| Formula | Symmetry | Theory | Static ε_r |
|---|---|---|---|
| CsRb2MgBr5 | Immm | GGA-PBEsol | 7.5 |